Calculated properties

Zr–O bond cleavage in Zr(OH)₂F-OZr(OH)₃ (a cluster model of ZrO₂) by H₂O₂ in aqueous solution with the reagent's O–O bond left intact (explicit solvation by 3 extra H2O, etchant conc. 1 M, alternate mechanism to the lowest found, via initial addition of the new ligand to the metal) was studied in ωB97M-V/C-PCM//B3LYP-D4 (remark: this method missed its lab check; rough, as a constrained structure stands in for a saddle; the metal has fewer neighbors than in many solids, so may react far more easily than its film; the metal may hold too few waters; ωB97M-V's barriers on metals are below measured ones; forms with a further bridge, which can be much lower, were left out), where its Gibbs energy barrier at 25 °C (largest rise from the reactants or any minimum reached first) equals 127.9 kJ/mol. Within LC-ωPBE-D3(BJ)/SMD//B3LYP-D4, the aqueous cleavage of the Si-O bond of SiF3-OSi(OH)F2 (a cluster model of SiO2) by OH⁻ (3 further explicit waters, etchant at 1 mol/L, an alternative to the lowest path found, associative path) (remark: this method missed its lab check; rough, as a constrained structure stands in for a saddle) is found to have a Gibbs energy barrier at 25 °C (largest rise from the reactants or any minimum reached first) of 68.1 kJ/mol. the aqueous cleavage of the Si-O bond of Si(OH)2F-OH by F⁻ (3 further explicit waters, etchant at 1 mol/L, associative path) was studied in LC-ωPBE-D3(BJ)/SMD//B3LYP-D4 (remark: this method missed its lab check), where its Gibbs energy barrier at 25 °C (largest rise from the reactants or any minimum reached first) equals 83.5 kJ/mol and its log10 of the Eyring rate per bond in s⁻¹ (25 °C, 1 mol/L of etchant) equals -1.8. Within ωB97M-V/C-PCM//B3LYP-D4, the aqueous cleavage of the Si-O bond of Si(OSiH3)F2-OSiH3 (a cluster model of SiO2) by water (helped by acetic acid) (extra explicit waters: 3, etchant: 1 M, mechanism: associative) (remark: this method missed its lab check) is found to have a Gibbs energy barrier at 25 °C (largest rise from the reactants or any minimum reached first) of 57.1 kJ/mol and a log10 of the Eyring rate per bond in s⁻¹ (25 °C, 1 mol/L of etchant) of 2.8. the aqueous cleavage of the Si-Cl bond of SiH2(SiH3)-Cl (a cluster model of silicon after a halogen's etch) by acid hydrolysis with H3O⁺ (3 further explicit waters, etchant at 1 mol/L, associative path) was studied in ωB97M-V/SMD//B3LYP-D4 (remark: this method missed its lab check; probably too high, as the hydronium must stay beside the bond), where its Gibbs energy barrier at 25 °C (largest rise from the reactants or any minimum reached first) equals 66.4 kJ/mol, its log10 of the Eyring rate per bond in s⁻¹ (25 °C, 1 mol/L of etchant) equals 1.2 and its log10 of the second-order Eyring rate constant per bond in L mol⁻¹ s⁻¹ (25 °C, dilute limit) equals 1.2. low-k OSG Si-O scission by HF with HCl (aqueous, cluster model Si(OSiH₃)₂(CH₃)-OSiH₃) (associative reaction path, 1 M etchant as a preformed complex, 3 added explicit waters) was studied in LC-ωPBE-D3(BJ)/SMD//B3LYP-D4 (remark: this method missed its lab check), where its Gibbs energy barrier at 25 °C (largest rise from the reactants or any minimum reached first) equals 81.5 kJ/mol and its log10 of the Eyring rate per bond in s⁻¹ (25 °C, 1 mol/L of preassociated etchant) equals -1.5. Within ωB97M-V/C-PCM//B3LYP-D4, the Si-N bond-breaking reaction in wet etching of silicon nitride (modeled as a Si(OH)₃-NH₂ cluster) by aqueous OH⁻ with N(CH₃)₄⁺ (associative reaction path, 1 M etchant as a preformed complex, 3 added explicit waters) (remark: this method missed its lab check; ωB97M-V's Si-N barriers are far below those from measured etch rates) is found to have a Gibbs energy barrier at 25 °C (largest rise from the reactants or any minimum reached first) of 61.8 kJ/mol and a log10 of the Eyring rate per bond in s⁻¹ (25 °C, 1 mol/L of preassociated etchant) of 2.0. Within r2SCAN-D4/SMD//B3LYP-D4, In–O bond cleavage in the In silicate cluster model [In(OH)₃-OSi(OH)₃]⁻ by HF₂⁻ in aqueous solution (3 extra explicit H2O, [etchant] = 1 M, incoming ligand coordinates to the metal first) (remark: this method missed its lab check; continuum solvation is poor at so high a charge; the metal has fewer neighbors than in many solids, so may react far more easily than its film; the metal may hold too few waters; ωB97M-V's barriers on metals are below measured ones; forms with a further bridge, which can be much lower, were left out) is found to have a Gibbs energy barrier at 25 °C (largest rise from the reactants or any minimum reached first) of 22.9 kJ/mol and a log10 of the Eyring rate per bond in s⁻¹ (25 °C, 1 mol/L of etchant) of 8.8. Within DLPNO-CCSD(T)/CBS//B3LYP-D4 plus ωB97M-V/SMD solvation, the hydrolytic cleavage of the Si-C bond in aqueous Si(OH)₂F-CH₃ (a cluster representing a low-k OSG dielectric) (+3 explicit H2O, pure H2O, associative, not the lowest path found) (remark: this method missed its lab check) is found to have a Gibbs energy barrier at 25 °C (largest rise from the reactants or any minimum reached first) of 198.8 kJ/mol. the oxidation of the Ge–Si bond in the SiGe cluster model GeH(OH)₂-SiH₃ by HO₂⁻ in water (stepwise oxidation mechanism, 3 additional explicit waters, etchant concentration 1 mol/L) was studied in ωB97M-V/C-PCM//B3LYP-D4 (remark: this method missed its lab check; ωB97M-V's barriers for Ge and SiGe are far above those from measured etch rates), where its Gibbs energy barrier at 25 °C (largest rise from the reactants or any minimum reached first) equals 23.5 kJ/mol and its log10 of the Eyring rate per bond in s⁻¹ (25 °C, 1 mol/L of etchant) equals 8.7. the reaction in which peracetic acid oxidizes the Si–Ge bond of the SiGe model cluster SiH₂(OH)–GeH₃ in water (3 additional explicit water molecules, 1 M etchant, single-step oxidation, alternative to the lowest pathway found) was studied in ωB97M-V/SMD//B3LYP-D4 (remark: this method missed its lab check; ωB97M-V's barriers for Ge and SiGe are far above those from measured etch rates), where its Gibbs energy barrier at 25 °C (largest rise from the reactants or any minimum reached first) equals 95.9 kJ/mol. Within r2SCAN-D4/SMD//B3LYP-D4, the aqueous cleavage of the Si-N bond of Si(NH2)2-NH in the ring Si(NH2)2NH(SiH2NH)2 (a cluster model of silicon nitride) by water (microsolvated by 3 additional waters, in pure water, associative channel) (remark: this method missed its lab check; ωB97M-V's Si-N barriers are far below those from measured etch rates) is found to have a Gibbs energy barrier at 25 °C (largest rise from the reactants or any minimum reached first) of 67.1 kJ/mol and a log10 of the Eyring rate per bond in s⁻¹ (25 °C, in pure water) of 1.0. Within ωB97M-V/SMD//B3LYP-D4, the Hf(OH)₃-NHHf(OH)₃ + H₃PO₄ reaction in water (Hf–N cleavage, cluster model of an oxidized Hf nitride surface) (explicit solvation by 3 extra H2O, etchant conc. 1 M, alternate mechanism to the lowest found, via initial addition of the new ligand to the metal) (remark: this method missed its lab check; rough, as a constrained structure stands in for a saddle; the metal has fewer neighbors than in many solids, so may react far more easily than its film; the metal may hold too few waters; ωB97M-V's barriers on metals are below measured ones; forms with a further bridge, which can be much lower, were left out) is found to have a Gibbs energy barrier at 25 °C (largest rise from the reactants or any minimum reached first) of 67.6 kJ/mol. the wet-etch step in which HF in water breaks the B-N bond of the SiBN cluster model B(OH)₂-NHSiH₃ (extra explicit waters: 3, etchant: 1 M, mechanism: associative) was studied in ωB97M-V/SMD//B3LYP-D4 (remark: this method missed its lab check), where its Gibbs energy barrier at 25 °C (largest rise from the reactants or any minimum reached first) equals 72.1 kJ/mol, its log10 of the Eyring rate per bond in s⁻¹ (25 °C, 1 mol/L of etchant) equals 0.2 and its log10 of the second-order Eyring rate constant per bond in L mol⁻¹ s⁻¹ (25 °C, dilute limit) equals 0.2. the aqueous cleavage of the Ge-Sn bond of GeF3-SnH3 (a cluster model of GeSn) by HF (3 further explicit waters, etchant at 1 mol/L, an alternative to the lowest path found, associative path) was studied in ωB97M-V/SMD//B3LYP-D4 (remark: this method missed its lab check; rough, as a constrained structure stands in for a saddle), where its Gibbs energy barrier at 25 °C (largest rise from the reactants or any minimum reached first) equals 191.1 kJ/mol. the aqueous cleavage of the Si-Ge bond of SiH(GeH3)(OH)-GeH3 (a cluster model of SiGe) by F⁻ (3 further explicit waters, etchant at 1 mol/L, associative path) was studied in LC-ωPBE-D3(BJ)/SMD//B3LYP-D4 (remark: this method missed its lab check; ωB97M-V's barriers for Ge and SiGe are far above those from measured etch rates), where its Gibbs energy barrier at 25 °C (largest rise from the reactants or any minimum reached first) equals 61.2 kJ/mol and its log10 of the Eyring rate per bond in s⁻¹ (25 °C, 1 mol/L of etchant) equals 2.1. Within PBE0-D3(BJ)/SMD//B3LYP-D4, the aqueous wet-etch step in which two HF together break the Si-O bond of the SiO₂ model Si(OH)₂F-OSiH₃ (extra explicit H2O: 3, etchant: 1 mol/L, preassociated, mechanism: associative, path: alternative to lowest found) (remark: this method missed its lab check) is found to have a Gibbs energy barrier at 25 °C (largest rise from the reactants or any minimum reached first) of 53.7 kJ/mol. Within ωB97M-V/SMD//B3LYP-D4, the Si–O bond-breaking reaction of the SiO₂ model cluster Si(OSiH₃)(OH)₂-OSiH₃ with HF and H₃PO₄ in water (associative reaction path, 1 M etchant as a preformed complex, 3 added explicit waters) (remark: this method missed its lab check) is found to have a Gibbs energy barrier at 25 °C (largest rise from the reactants or any minimum reached first) of 60.5 kJ/mol and a log10 of the Eyring rate per bond in s⁻¹ (25 °C, 1 mol/L of preassociated etchant) of 2.2. the wet-etch step in which aqueous OH⁻ breaks the In-Sb bond of the InSb cluster model InCl₂(H₂O)-SbH₂ (3 further explicit waters, etchant at 1 mol/L, an alternative to the lowest path found, hydrolysis) was studied in LC-ωPBE-D3(BJ)/SMD//B3LYP-D4 (remark: this method missed its lab check; the metal has fewer neighbors than in many solids, so may react far more easily than its film; the metal may hold too few waters; ωB97M-V's barriers on metals are below measured ones), where its Gibbs energy barrier at 25 °C (largest rise from the reactants or any minimum reached first) equals 135.8 kJ/mol. Within r2SCAN-D4/SMD//B3LYP-D4, the aqueous cleavage of the B-O bond of B(OH)2-OPO(OH)2 (a cluster model of borophosphosilicate glass) by acid hydrolysis with H3O⁺ (extra explicit waters: 3, etchant: 1 M, mechanism: associative) (remark: this method missed its lab check; probably too high, as the hydronium must stay beside the bond) is found to have a Gibbs energy barrier at 25 °C (largest rise from the reactants or any minimum reached first) of 37.2 kJ/mol and a log10 of the Eyring rate per bond in s⁻¹ (25 °C, 1 mol/L of etchant) of 6.3. Within r2SCAN-D4/SMD//B3LYP-D4, the wet-etch step in which aqueous HF₂⁻ breaks the Si-O bond of the SiO₂ cluster model SiF₃-OSi(OSiH₃)₃ (extra explicit waters: 3, etchant: 1 M, mechanism: associative) (remark: this method missed its lab check; rough, as its top isn't a saddle) is found to have a Gibbs energy barrier at 25 °C (largest rise from the reactants or any minimum reached first) of 20.9 kJ/mol and a log10 of the Eyring rate per bond in s⁻¹ (25 °C, 1 mol/L of etchant) of 9.1. Within ωB97M-V/C-PCM//B3LYP-D4, the Si(OH)₂F-H + CH3CO3H reaction (Si–H oxidation, aqueous) (stepwise oxidation mechanism, 3 additional explicit waters, etchant concentration 1 mol/L) (remark: this method missed its lab check; probably too high, as this functional overestimates saddles with a long O-O bond) is found to have a Gibbs energy barrier at 25 °C (largest rise from the reactants or any minimum reached first) of 103.6 kJ/mol and a log10 of the Eyring rate per bond in s⁻¹ (25 °C, 1 mol/L of etchant) of -5.4. Within ωB97M-V/SMD//B3LYP-D4, the aqueous cleavage of the Si-N bond of Si(OH)3-NH2 (a cluster model of silicon nitride) by acid hydrolysis with H3O⁺ (4 further explicit waters, etchant at 1 mol/L, associative path) (remark: this method missed its lab check; ωB97M-V's Si-N barriers are far below those from measured etch rates) is found to have a Gibbs energy barrier at 25 °C (largest rise from the reactants or any minimum reached first) of 28.1 kJ/mol and a log10 of the Eyring rate per bond in s⁻¹ (25 °C, 1 mol/L of etchant) of 7.9. the aqueous cleavage of the Ge-O bond of Ge(OH)F2-OGe(OH)3 (a cluster model of GeO2) by acid hydrolysis with H3O⁺ (3 further explicit waters, etchant at 1 mol/L, associative path) was studied in ωB97M-V/C-PCM//B3LYP-D4 (remark: this method missed its lab check; probably too high, as the hydronium must stay beside the bond), where its Gibbs energy barrier at 25 °C (largest rise from the reactants or any minimum reached first) equals 65.3 kJ/mol and its log10 of the Eyring rate per bond in s⁻¹ (25 °C, 1 mol/L of etchant) equals 1.3. the aqueous cleavage of the Zr-O bond of Zr(OH)3-OZr(OH)3 (a cluster model of ZrO2) by HF2⁻ with NH4⁺ (3 further explicit waters, etchant at 1 mol/L, its parts already together, a path on which the metal first binds the new group) was studied in PBE0-D3(BJ)/SMD//B3LYP-D4 (remark: this method missed its lab check; rough, as its top isn't a saddle; the metal has fewer neighbors than in many solids, so may react far more easily than its film; the metal may hold too few waters; ωB97M-V's barriers on metals are below measured ones; forms with a further bridge, which can be much lower, were left out), where its Gibbs energy barrier at 25 °C (largest rise from the reactants or any minimum reached first) equals 42.0 kJ/mol and its log10 of the Eyring rate per bond in s⁻¹ (25 °C, 1 mol/L of preassociated etchant) equals 5.4. Within ωB97M-V/C-PCM//B3LYP-D4, the Si-N bond-breaking reaction in wet etching of silicon nitride by aqueous HF plus H₃O⁺ (cluster model Si(NH₂)(OH)₂-NHSiH₃) (associative reaction path, 1 M etchant as a preformed complex, 3 added explicit waters) (remark: this method missed its lab check; probably overstates the barrier, as another protonated group would leave first; rough, as its top isn't a saddle; ωB97M-V's Si-N barriers are far below those from measured etch rates) is found to have a Gibbs energy barrier at 25 °C (largest rise from the reactants or any minimum reached first) of 20.9 kJ/mol and a log10 of the Eyring rate per bond in s⁻¹ (25 °C, 1 mol/L of preassociated etchant) of 9.1. the aqueous cleavage of the B-O bond of BF2-OSi(OH)3 (a cluster model of borosilicate glass) by F⁻ (3 further explicit waters, etchant at 1 mol/L, associative path) was studied in LC-ωPBE-D3(BJ)/SMD//B3LYP-D4 (remark: this method missed its lab check; a lower path may exist), where its Gibbs energy barrier at 25 °C (largest rise from the reactants or any minimum reached first, even off the path) equals 135.2 kJ/mol and its log10 of the Eyring rate per bond in s⁻¹ (25 °C, 1 mol/L of etchant) equals -10.9. Within PBE0-D3(BJ)/SMD//B3LYP-D4, the wet-etch step in which aqueous HF₂⁻ breaks the Si-Ge bond of the SiGe cluster model SiH(GeH₃)F-GeH₃ (extra explicit waters: 3, etchant: 1 M, mechanism: associative) (remark: this method missed its lab check; rough, as its top isn't a saddle; B3LYP-D4 and ωB97M-V disagree, so the saddle may be misplaced; ωB97M-V's barriers for Ge and SiGe are far above those from measured etch rates) is found to have a Gibbs energy barrier at 25 °C (largest rise from the reactants or any minimum reached first) of 63.0 kJ/mol and a log10 of the Eyring rate per bond in s⁻¹ (25 °C, 1 mol/L of etchant) of 1.7. the aqueous cleavage of the Sb-O bond of Sb(OH)2-OSb(OH)2 (a cluster model of the native oxide of a III-V compound of Sb) by H2O2 (keeping its O-O bond) (extra explicit waters: 3, etchant: 1 M, mechanism: associative) was studied in LC-ωPBE-D3(BJ)/SMD//B3LYP-D4 (remark: this method missed its lab check), where its Gibbs energy barrier at 25 °C (largest rise from the reactants or any minimum reached first) equals 74.2 kJ/mol and its log10 of the Eyring rate per bond in s⁻¹ (25 °C, 1 mol/L of etchant) equals -0.2. the reaction of HF(aq) with the silicon nitride model cage Si₄(NH)₆ that breaks the Si–N bond of SiF-NH at one corner (remaining corners terminated with H) (extra explicit waters: 3, etchant: 1 M, mechanism: associative) was studied in r2SCAN-D4/SMD//B3LYP-D4 (remark: this method missed its lab check; ωB97M-V's Si-N barriers are far below those from measured etch rates), where its Gibbs energy barrier at 25 °C (largest rise from the reactants or any minimum reached first) equals 30.5 kJ/mol and its log10 of the Eyring rate per bond in s⁻¹ (25 °C, 1 mol/L of etchant) equals 7.5. Within ωB97M-V/SMD//B3LYP-D4, the wet-etch step in which aqueous F⁻ breaks the Si-O bond of SiH(OSiH₃)₂-OSiH₃ (a cluster representing HSQ) (extra explicit waters: 3, etchant: 1 M, mechanism: associative) (remark: this method missed its lab check) is found to have a Gibbs energy barrier at 25 °C (largest rise from the reactants or any minimum reached first) of 67.3 kJ/mol, a log10 of the Eyring rate per bond in s⁻¹ (25 °C, 1 mol/L of etchant) of 1.0 and a log10 of the second-order Eyring rate constant per bond in L mol⁻¹ s⁻¹ (25 °C, dilute limit) of 1.0. Si–O bond scission by H₃PO₄ in water for the SiH₃–OSiH₃ cluster model of hydrogen silsesquioxane (HSQ) (1 M etchant, +3 explicit H2O, direct reaction, no adduct formed) was studied in r2SCAN-D4/SMD//B3LYP-D4 (remark: this method missed its lab check; a lower path may exist), where its Gibbs energy barrier at 25 °C (largest rise from the reactants or any minimum reached first) equals 52.3 kJ/mol and its log10 of the Eyring rate per bond in s⁻¹ (25 °C, 1 mol/L of etchant) equals 3.6.